DFT results

r²SCAN gives a (100)-oriented BaLaTe4 surface (space group Pmma) a work function of 4.35 eV. r²SCAN gives a (110)-oriented Gd2GaSn surface (space group Amm2) a work function of 3.69 eV.